{"compound": "clean NiSi(010) (Pnma setting, b the shortest axis)", "system": "surface Ni atom (bonded to H and 4 Si, and to Si of the adsorbate; 0.2 Å above the adsorbate-free surface's top heavy atom) beside intact adsorbed SiH3(NiPr2), coverage 0.89 per nm²", "method": "RPBE ΔSCF on r2SCAN+rVV10 geometries", "remark": "its lab check passed, but had no case like this; the thin slab distorts; the surface is metastable, as it has a lower form; its calibration, in a metal, may not carry over", "Fermi-referenced Ni 2p3/2 XPS binding energy calibrated to a single measured peak [eV]": 853.78}
{"compound": "clean (110) surface of NiAl", "system": "surface Ni atom (bonded to 6 Al and 4 Ni, and to C of the adsorbate; level with the adsorbate-free surface's top heavy atom) beside reacted CF3 (split into CF2 (on Ni) and F (on Al)), coverage 1.08 per nm²", "method": "r2SCAN ΔSCF on r2SCAN+rVV10 geometries", "remark": "its lab check passed, but had no case like this; other products may be lower", "Fermi-referenced Ni 2p3/2 XPS binding energy calibrated to a single measured peak [eV]": 853.60, "Ni 2p3/2 chemical shift referenced to the substrate's own Ni 2p3/2 line [eV]": 0.73, "initial-state Ni 2p3/2 chemical shift referenced to the substrate signal [eV]": 0.85, "final-state term of ΔEB(Ni 2p3/2) relative to the substrate peak [eV]": -0.12}